Calculated properties

Calculations on Si at the Σ27 (115)[1-10] symmetric tilt grain boundary in fcc Cu (one solute atom per 1.00 nm²) with DFT-PBEsol (remark: only its sign in r2SCAN was checked against measurements) yield a Δ(2γ_int) per solute atom in the Rice-Wang model, solute in the as-cleaved position (negative = embrittling) of -0.08 eV. Calculations on Rh at a Σ = 19 (116)[1-10] symmetric tilt GB in body-centred cubic Mo (one impurity atom per 0.61 nm²) with DFT-r2SCAN (remark: only its sign was checked against measurements) yield a Rice-Wang change in cleavage work per impurity atom (negative when embrittling), impurity at its minimum-energy site on either cleaved surface of -0.16 eV and a change in work of separation per area, solute in the most favourable surface site on either side of the fracture of -0.04 J m-2. Calculations on Na impurity at the coincidence-matched Cu(111)/Ta(110) (bcc) heterointerface (one solute per 0.78 nm² of interface, lattice-matched at 14:10 surface cells with a 10.2° twist, mismatch strain of 3.1% and -2.7% taken up by Ta) with RPBE (remark: the same calculation in r2SCAN missed its lab check; an idealized interface, with no sites tried inside the Ta; the conductor would break within itself first) yield a ΔW_sep per solute atom (Rice-Wang), solute on the Cu fracture surface, negative for embrittlement of -1.83 eV. Calculations on substitutional Ge on the Al site at the Σ3 (111)[1-10] symmetric tilt grain boundary of CsCl-type RhAl (one impurity atom per 0.61 nm²) with RPBE (remark: not checked against measurements; the fracture surfaces are metastable) yield a Rice-Wang change in cleavage work per impurity atom (negative when embrittling), impurity at its minimum-energy site on either cleaved surface of -1.08 eV. With RPBE, we obtain for Cl substituting for Ni at the coincidence interface of Si-terminated NiSi2(111) with N-terminated TiN(111) (one solute atom per 0.88 nm², matched at 7:12 surface cells, rotated by 10.9°, TiN strained by -2.8% and -2.8%) (remark: the same calculation in r2SCAN missed its lab check; an idealized interface, with no sites tried inside the TiN; the fracture surfaces are metastable; the conductor would break within itself first) a free-surface minus interface segregation energy per solute atom (Rice-Wang, negative = embrittling), with the solute on the NiSi2 fracture surface of -2.46 eV. With RPBE, we obtain for Si at the coincidence interface of Ir(111) with TiN(001) (one solute atom per 1.02 nm², matched at 16:11 surface cells, rotated by 4.3°, TiN strained by 3.6% and 0.3%) (remark: the same calculation in r2SCAN missed its lab check; an idealized interface, with no sites tried inside the TiN) a ΔW_sep per solute atom (Rice-Wang), solute on the Ir fracture surface, negative for embrittlement of -0.30 eV. Calculations on interfacial Sb in the Mo(110)/Si3N4(0001) coincidence interface (beta polymorph of Si3N4) (area per solute 1.05 nm², supercell with 15:2 surface cells, rotation angle 19.5°, in-plane strains in Si3N4 of 3.6% and 1.5%) with DFT-PBEsol (remark: the same calculation in r2SCAN missed its lab check; an idealized interface, with no sites tried inside the Si3N4; the fracture surfaces are metastable; the parted face has a broken bond, near which the guest sits; includes a transfer of charge that parted faces wouldn't have) yield a free-surface minus interface segregation energy per solute atom (Rice-Wang, negative = embrittling), with the solute on the Si3N4 fracture surface of -1.43 eV. With DFT-r2SCAN, we obtain for B substituting for Si at the metastable form of the coincidence interface of C54 TiSi2(001) with N-terminated TiN(111) (one solute per 1.38 nm² of interface, 7:19 surface-cell match, rotation angle 4.2°, TiN under -3.1% and -3.6% in-plane strain, a shortest, c longest) (remark: this method missed its lab check; an idealized interface, with no sites tried inside the TiN; the clean interface may be only metastable; the fracture surfaces are metastable; may depend strongly on the coverage; the host has moments that may be an artifact; the conductor would break within itself first) a free-surface minus interface segregation energy per solute atom (Rice-Wang, negative = embrittling), with the solute on the TiSi2 fracture surface of -0.42 eV and a segregation-induced change in W_sep per unit area (solute staying on the TiSi2 fracture surface) of -0.05 J m-2. With rev-vdW-DF2, we obtain for Cl substituting for Si at the coincidence interface of B20 CoSi(001) with two sheets of graphene (solute coverage of one atom per 0.77 nm², surface unit cells matched 4:15, relative rotation 15°, 0.8% and -3% strain on graphene) (remark: the same calculation in r2SCAN missed its lab check; an idealized interface, with no sites tried inside the graphene; the interface was relaxed in a higher electronic state) a change in work of separation per solute atom (Rice-Wang model, solute left on the graphene surface, negative for embrittlement) of 2.72 eV. Calculations on tungsten on Mo sites in the tetragonal MoSi2(110) / Ti-terminated TiN(111) coincidence interface (area per solute 0.71 nm², supercell with 4:9 surface cells, rotation angle 0.1°, in-plane strains in TiN of 0.9% and 0.6%) with RPBE (remark: the same calculation in r2SCAN missed its lab check; an idealized interface, with no sites tried inside the TiN; the conductor would break within itself first) yield a free-surface minus interface segregation energy per solute atom (Rice-Wang, negative = embrittling), with the solute on the MoSi2 fracture surface of 0.05 eV. Calculations on atomic cobalt at the coherent boundary between (111)-oriented Cu and two-layer h-BN (area per solute 0.66 nm², supercell with 1:1 surface cells, rotation angle 0°, in-plane strains in BN of 0.7% and 0.7%) with rev-vdW-DF2 (remark: the same calculation in r2SCAN missed its lab check; an idealized interface, with no sites tried inside the BN) yield a ΔW_sep per solute atom (Rice-Wang), solute on the Cu fracture surface, negative for embrittlement of 0.02 eV. With RPBE, we obtain for Mn occupying a Ru site at the coincidence-site-lattice Σ7 (321)[-111] symmetric tilt boundary in CsCl-type RuAl (one impurity atom per 1.00 nm²) (remark: not checked against measurements) a Rice-Wang change in cleavage work per impurity atom (negative when embrittling), impurity at its minimum-energy site on either cleaved surface of -0.46 eV.